Calculated properties

- non-crystalline In-Ga oxide of metal composition In:Ga = 2:1, H atom (neighbours Ga at 1.73 Å (which has 3 O), In at 2.06 Å (5 O), In at 2.34 Å (5 O); nearest O at 2.60 and 2.76 Å) at an O vacancy holding one H (charge +1; as H on metal; the missing O was bonded to 2 In and 1 Ga; nearest metals Ga at 1.9 Å, In at 2.1 Å, In at 2.2 Å, In at 3.4 Å and In at 3.6 Å): r2SCAN meta-GGA (remark: such values missed their lab check, which had only other elements; a learned potential made the glass) quadrupole coupling C_Q of ²H 0.047 MHz, field-gradient asymmetry η 0.52
- non-crystalline In-Ga oxide of metal composition In:Ga = 1:5, H atom (of a hydroxyl; nearest O at 0.967 and 2.29 Å; its O has Ga at 1.99 Å (which has 5 O), Ga at 2.18 Å (6 O), In at 2.25 Å (6 O)) at interstitial H (charge -1; as a hydroxyl; nearest metals Ga at 2.4 Å, Ga at 2.7 Å, In at 2.7 Å, Ga at 2.8 Å and In at 3.2 Å): LAK on r2SCAN geometries (remark: such values missed their lab check, which had only other elements; a learned potential made the glass; it may ionize in a larger cell; metals trap two of the electrons, and in HSE06 such forms are almost never as stable as charge +1) quadrupole coupling C_Q of ²H 0.299 MHz, field-gradient asymmetry η 0.03
- non-crystalline In-Zn oxide of metal composition In:Zn = 2:1, H atom (of a hydroxyl; nearest O at 0.975 and 2.02 Å; its O has Zn at 1.96 Å (which has 4 O), In at 2.30 Å (6 O), In at 2.30 Å (5 O)) at interstitial H (charge +1; as a hydroxyl; nearest metals In at 2.6 Å, Zn at 2.6 Å, In at 2.7 Å, In at 2.7 Å and In at 3.0 Å): LAK on r2SCAN geometries (remark: such values missed their lab check, which had only other elements; a learned potential made the glass; includes a lasting rearrangement of the glass) quadrupole coupling C_Q of ²H 0.266 MHz, field-gradient asymmetry η 0.05
- non-crystalline Ga-Zn oxide of metal composition Ga:Zn = 2:1, H atom (neighbours Ga at 1.60 Å (which has 3 O), Zn at 1.91 Å (3 O); nearest O at 2.66 and 2.72 Å) at an O vacancy holding one H (charge +1; as H on metal; the missing O was bonded to 2 Ga and 2 Zn; nearest metals Ga at 2.2 Å, Zn at 2.4 Å, Ga at 2.4 Å, Zn at 2.6 Å and Ga at 3.5 Å): LAK on r2SCAN geometries (remark: such values missed their lab check, which had only other elements; a learned potential made the glass) quadrupole coupling C_Q of ²H 0.072 MHz, field-gradient asymmetry η 0.26
- amorphous Ga-Zn oxide (Ga:Zn = 1:2), H atom (of a hydroxyl; nearest O at 0.969 and 2.42 Å; its O has Zn at 2.01 Å (which has 4 O), Zn at 2.04 Å (4 O), Zn at 2.05 Å (4 O)) at interstitial H (charge +1; as a hydroxyl; nearest metals Zn at 2.4 Å, Zn at 2.5 Å, Zn at 2.6 Å, Zn at 3.2 Å and Zn at 3.2 Å): r2SCAN meta-GGA (remark: such values missed their lab check, which had only other elements; a learned potential made the glass) quadrupole coupling C_Q of ²H 0.293 MHz, field-gradient asymmetry η 0.04
- amorphous multicomponent oxide with In, Ga and Zn cations in a mole ratio of 3:1:1, H atom (neighbours In at 1.83 Å (which has 5 O), In at 2.29 Å (5 O); nearest O at 2.57 and 2.58 Å) at interstitial H (charge -1; as H on metal; nearest metals In at 1.8 Å, In at 2.3 Å, In at 2.7 Å, In at 3.0 Å and Ga at 3.2 Å): HSE06 on r2SCAN geometries (remark: such values missed their lab check, which had only other elements; a learned potential made the glass; usually not the lowest form at this charge) quadrupole coupling C_Q of ²H 0.043 MHz, field-gradient asymmetry η 0.35
- amorphous multicomponent oxide with In, Ga and Zn cations in a mole ratio of 1:1:2, H atom (of a hydroxyl; nearest O at 0.979 and 2.00 Å; its O has Ga at 2.07 Å (which has 5 O), In at 2.12 Å (4 O)) at interstitial H (charge +1; as a hydroxyl; nearest metals Ga at 2.5 Å, In at 2.6 Å, In at 2.7 Å, Ga at 2.9 Å and Zn at 3.0 Å): HSE06 on r2SCAN geometries (remark: such values missed their lab check, which had only other elements; a learned potential made the glass) quadrupole coupling C_Q of ²H 0.256 MHz, field-gradient asymmetry η 0.07
- non-crystalline In-Zn oxide of metal composition In:Zn = 1:2, H atom (of a hydroxyl; nearest O at 1.060 and 1.42 Å; its O has Zn at 1.89 Å (which has 4 O), Zn at 1.94 Å (4 O), Zn at 2.05 Å (4 O)) at interstitial H (charge +1; as a hydroxyl; nearest metals Zn at 2.4 Å, Zn at 2.4 Å, Zn at 2.5 Å, Zn at 2.6 Å and In at 2.6 Å): HSE06 on r2SCAN geometries (remark: such values missed their lab check, which had only other elements; a learned potential made the glass) quadrupole coupling C_Q of ²H 0.090 MHz, field-gradient asymmetry η 0.08
- amorphous multicomponent oxide with In, Ga and Zn cations in a mole ratio of 1:4:1, H atom (of a hydroxyl; nearest O at 0.974 and 2.60 Å; its O has Ga at 2.08 Å (which has 5 O), Ga at 2.12 Å (5 O), In at 2.28 Å (3 O)) at interstitial H (charge -1; as a hydroxyl; nearest metals Ga at 2.4 Å, Ga at 2.5 Å, In at 2.5 Å, Ga at 3.3 Å and Ga at 3.5 Å): HSE06 on r2SCAN geometries (remark: such values missed their lab check, which had only other elements; a learned potential made the glass; the structure isn't a minimum in HSE06; metals trap two of the electrons, and in HSE06 such forms are almost never as stable as charge +1; includes a lasting rearrangement of the glass) quadrupole coupling C_Q of ²H 0.282 MHz, field-gradient asymmetry η 0.04
- a-InGaZnO4 cooled at a rate of 3 × 10¹² K/s, H atom (neighbours Zn at 1.65 Å (which has 4 O), Ga at 1.65 Å (2 O); nearest O at 2.58 and 2.60 Å) at an O vacancy with one H 2.3 Å away (charge -1; as H on metal; the missing O was bonded to 2 In and 1 Ga; the metals nearest to the vacant site are Ga at 1.4 Å, In at 1.8 Å, In at 2.2 Å, Ga at 3.3 Å and Zn at 3.5 Å): HSE06 on r2SCAN geometries (remark: such values missed their lab check, which had only other elements; a learned potential made the glass; metals trap two of the electrons, and in HSE06 such forms are almost never as stable as charge +1) quadrupole coupling C_Q of ²H 0.105 MHz, field-gradient asymmetry η 0.10
- amorphous In-Ga oxide (In:Ga = 1:1), H atom (of a hydroxyl; nearest O at 0.970 and 2.24 Å; its O has Ga at 1.94 Å (which has 5 O), In at 2.32 Å (6 O), In at 2.59 Å (5 O)) at interstitial H (charge -1; as a hydroxyl; nearest metals Ga at 2.3 Å, Ga at 2.6 Å, In at 2.6 Å, In at 2.9 Å and Ga at 3.1 Å): r2SCAN meta-GGA (remark: such values missed their lab check, which had only other elements; a learned potential made the glass; metals trap two of the electrons, and in HSE06 such forms are almost never as stable as charge +1; includes a lasting rearrangement of the glass) quadrupole coupling C_Q of ²H 0.290 MHz, field-gradient asymmetry η 0.03
- amorphous multicomponent oxide with In, Ga and Zn cations in a mole ratio of 4:1:1, H atom (of a hydroxyl; nearest O at 1.018 and 1.60 Å; its O has In at 2.21 Å (which has 6 O), In at 2.25 Å (6 O), In at 2.30 Å (6 O)) at interstitial H (charge +1; as a hydroxyl; nearest metals In at 2.5 Å, In at 2.6 Å, In at 2.6 Å, In at 2.7 Å and Ga at 2.8 Å): HSE06 on r2SCAN geometries (remark: such values missed their lab check, which had only other elements; a learned potential made the glass) quadrupole coupling C_Q of ²H 0.155 MHz, field-gradient asymmetry η 0.06